When FeB (space group P-6m2) is calculated with HISS, the calculated band gap is 0.0 eV. Experimentally, FeB (Pnma) has a band gap of 0 eV (a metal, no gap).

We ran HSE06 on the (100) facet of tetragonal Sc2Zn2Sn (space group P4/mbm, No. 127) (t_film = 10.2 Å) and found that its calculated band gap is 0.0 eV.